Calculated properties

amorphous InGaZnO4, 24 Ga atoms, defect-free, quenched sample 8 / LAK on r²SCAN geometries (remark: such values missed their lab check; a learned potential made the glass) / mean absolute ⁷¹Ga NQCC (C_Q) over all Ga nuclei: 17.1 MHz / site-averaged magnitude of the ⁷¹Ga NMR quadrupolar coupling C_Q (19 sites with 4 O in the first coordination shell): 16.2 MHz / site-averaged magnitude of the ⁷¹Ga NMR quadrupolar coupling C_Q (5 sites with 5 O in the first coordination shell): 20.3 MHz